First-principles data

beta-silicon nitride in P6_3/m, #176, pair made of a C substitutional on N and a Ge substitutional on Si, charge -1, C1 symmetry, local vibrational mode: the only one; RPBE at r2SCAN's lattice; harmonic wavenumber 1189 cm-1
gas-phase reaction SnMe(NMe2)3 + H2O → SnMe(NMe2)2(OH) + HNMe2; CCSD(T)//PBE0-D3(BJ) (remark: not checked against measurements; the barrier from the reactants' complex may be much higher); activation enthalpy at 298 K (one step, from separated reactants) 3.4 kJ/mol
uncovered (111) face of rhodium, Cl atom (bonded to Ta) of intact adsorbed TaCl5, θ = 1.01 nm⁻²; PBEsol ΔSCF on r2SCAN+rVV10 geometries (remark: its lab check passed, but had no case like this; a charge-transfer final state, so the main line may lie higher); core-level Cl 2p3/2 binding energy (from the Fermi level, calibrated to one measured line) 197.82 eV
monoclinic HfO2 in P21/c, interstitial O, net spin 1 μB at charge +1 and 0 μB at charge 0; r2SCAN (remark: the host also self-traps holes; such energies were too low in their lab check); vertical photoionization energy (hole release from charge +1) 1.92 eV
gas-phase dissociation WOCl4(SMe2) → WOCl3(SMe2) + Cl; ωB97M-V//ωB97X-D3(BJ) (remark: not checked against measurements); bond dissociation energy at 0 K 2.24 eV
aluminum cluster containing 5 atoms, supported on silver(111), energetically preferred 3D or upright adsorption geometry; r2SCAN+rVV10; shortest Al-Al distance within the cluster 2.58 Å; shortest distance to a surface Ag atom 2.53 Å; net Bader charge on the cluster 2.41 e; net Hirshfeld spin moment on the cluster 0.0 μB; adhesion energy against the free cluster frozen in this shape (positive if bound) 7.23 eV
O-vacancy defect in a-In-Ga-Zn-O of metal composition In:Ga:Zn = 10:1:1 (atomic), 177-atom supercell, sample 2; HSE06 + transition-state theory with r2SCAN prefactors (remark: a learned potential made the glass; not checked against measurements; the highest saddle's energy is only estimated); activation energy of the defect's diffusivity (charge +2, 100 to 400 °C) 1.34 eV; log10 of the diffusivity's Arrhenius prefactor in cm²/s (charge +2, 100 to 400 °C) -1.8
the reaction (CH3)3CN* + O* → CH3C(CH2)(CH3)N* + OH* on Mo(111); rev-vdW-DF2; C-H distance in the transition state (breaking bond) 1.48 Å; H-O distance in the transition state (forming bond) 1.25 Å; magnitude of the transition state's imaginary frequency (rigid slab) 1436 cm-1; net Bader charge on the adsorbate in the transition state -2.02 e; zero-point correction to the forward barrier -0.17 eV
D022 HfGa3; HSE06 (remark: not checked against measurements); Fermi surface area summed over both spins 20.2 Å⁻²; mean Fermi velocity 10.6 ×10⁵ m/s; density of states at the Fermi level 0.210 states/(eV atom)
Al8Mo3 in C2/m, #12, stoichiometric, monoclinic cell with β = 101°; RPBE + transition-state theory with r2SCAN vibrations (remark: the same calculation in r2SCAN missed its lab check on diffusion in compounds; a lower path may exist); Arrhenius activation energy at 300 °C of the net-transport (not tracer) diffusivity of Mo (along b) 4.08 eV; log10 of the net-transport (not tracer) diffusivity of Mo in cm²/s at 100 °C (along b) -56.4; log10 of the net-transport (not tracer) diffusivity of Mo in cm²/s at 300 °C (along b) -37.2; log10 of the net-transport (not tracer) diffusivity of Mo in cm²/s at 400 °C (along b) -31.9
SiO2/Si(001) stack (structure 2), Si atom (bonded to 4 Si at 2.33 to 2.48 Å; 2.6 Å from the defect's centre; 3.6 Å into the Si from the interface) at interstitial H (charge -1; 2.5 Å into the Si from the interface) in a stack; PBEsol ΔSCF on HSE06 geometries (remark: atoms' shifts narrowly missed their lab check; one small model of the interface; the frozen core made Si's shifts 12% too large in test molecules); core-level Si 2p binding-energy shift (relative to the same atom without the defect) -0.70 eV; initial-state part of the Si 2p shift (relative to the same atom without the defect) -0.67 eV; final-state (screening) part of the Si 2p shift (relative to the same atom without the defect) -0.03 eV
α-Al2O3 in R-3c, interstitial Ag; r2SCAN (remark: the guest may have taken a host atom's site); distance from the Ag atom to its nearest neighbour, O (charge +4) 1.97 Å; distance from the Ag atom to its nearest neighbour, O (charge +3) 2.01 Å; distance from the Ag atom to its nearest neighbour, O (charge +2) 2.02 Å; distance from the Ag atom to its nearest neighbour, O (charge +1) 2.04 Å
H⁺ release from aqueous [VO2(H2O)4]⁺ yielding dissolved [VO(OH)3] plus 2 H2O; ωB97M-V/SMD//B3LYP-D4 with no outer waters and a literature proton hydration energy (remark: this method missed its lab check; the method's mean absolute error on like measurements is 4.1 log units); pKa at 25 °C -10.6; standard Gibbs energy of reaction at 25 °C -60.5 kJ/mol
bixbyite indium oxide, Cu substitutional on In, 6-fold O-coordinated In site, mean distance 2.18 Å, total magnetic moment 3 μB for q = +1 and 2 μB for q = 0; DD-r2SCAN + one-dimensional multiphonon theory with HSE06 coupling (remark: the spin is unsure; from an extrapolated curve; other routes probably dominate; such values missed their lab check badly, and real capture can be far faster); direct multiphonon capture cross-section at 300 K (electron capture at charge +1) 1.1e-21 cm²
an isolated pair of neutral H and Xe atoms, lowest electronic state found, relative to the separate atoms; scalar-relativistic ωB97M-V (remark: not checked against measurements); interaction energy (1.2 Å apart) 7.403 eV; interaction energy (1.3 Å apart) 5.228 eV; interaction energy (1.4 Å apart) 3.763 eV; interaction energy (1.5 Å apart) 2.754 eV; interaction energy (1.6 Å apart) 2.045 eV; interaction energy (1.8 Å apart) 1.170 eV
NiAl (nickel monoaluminide) in Pm-3m, #221, ledge along [010] on the (100) surface terminated by the Al layer, non-reconstructed, one atomic layer in height; RPBE on rescaled PBEsol geometries (remark: the same calculation in r2SCAN+rVV10 missed its lab check; not converged with the slab's thickness or the k-mesh; the unreconstructed terrace may be unstable against steps); step formation energy per length (extrapolated to an isolated step from terraces 5.7 to 14.3 Å wide) -32.7 meV/Å
Σ11 (110) twist grain boundary in bcc W; r2SCAN + Landauer transport (remark: this method missed its lab check); specific resistance 1.90 fΩ m²; mean electron reflection probability 60.4 %; Landauer conductance per area 0.3182 ×10¹⁵ S/m²
the gas-phase reaction MoOCl3 → MoCl3 + O; rev-vdW-DF2//PBE0-D3(BJ) (remark: not checked against measurements); reaction enthalpy at 298 K 668.6 kJ/mol
ZrCo3B2 in P6/mmm, r2SCAN structure; LAK + Boltzmann transport with a constant mean free path (remark: the same calculation in r2SCAN missed its lab check; the lattice has imaginary phonons at 295 K in one or more functionals; the mean Hall coefficient's sign depends on the scattering that is assumed; so anisotropic that a polycrystal's value can lie far from the mean); ordinary weak-field Hall coefficient at 295 K (negative if electron-like) (field along a) 0.036 ×10⁻¹⁰ m³/C; ordinary weak-field Hall coefficient at 295 K (negative if electron-like) (field along c) 1.24 ×10⁻¹⁰ m³/C; ordinary weak-field Hall coefficient at 295 K (negative if electron-like) (averaged over directions) 0.437 ×10⁻¹⁰ m³/C
180° domain wall on (010) in polar orthorhombic (Pca21) ZrO2, with the tetragonal pattern kept and the polar layers in register; PBEsol (remark: not checked against measurements; the cell's two walls differ); wall energy 308.6 mJ/m²; barrier for the whole wall to move one step (with oxygen crossing the cation plane) 435.0 mJ/m²
a-In-Zn-O (cation ratio In:Zn = 1:1), O atom (bonded to 1 In and 3 Zn; 3.76 Å from the defect) at interstitial H (charge -1; as H on metal; nearest metals In at 1.8 Å, Zn at 1.9 Å, In at 2.5 Å, In at 2.8 Å and Zn at 2.8 Å); r2SCAN (remark: such values missed their lab check; a learned potential made the glass; usually not the lowest form at this charge); quadrupole coupling C_Q of ¹⁷O -1.58 MHz; field-gradient asymmetry η 0.62
gas-phase dissociative electron attachment e⁻ + AlCl(OtBu) → AlCl⁻ + OtBu; B2GP-PLYP-D3(BJ)//ωB97X-D3(BJ) (remark: not checked against measurements); thermochemical threshold energy at 0 K 2.92 eV
GaN (gallium nitride), pair made of a P substitutional on N and a N vacancy, charge +1, atom: Ga with 2 N at 1.95 to 1.96 Å and 1 P at 2.22 Å, 1.7 Å from the defect; PBEsol ΔSCF on r2SCAN geometries (remark: such values missed their lab check, which had only other elements); core-level Ga 2p binding-energy shift (relative to the perfect crystal) 0.36 eV
gas-phase dissociative ionization e⁻ + SnF4(NCMe) → SnF4 + MeCN⁺ + 2 e⁻, NCMe: acetonitrile; PBE0-D3(BJ)//ωB97X-D3(BJ) (remark: not checked against measurements); thermochemical threshold energy at 0 K 12.54 eV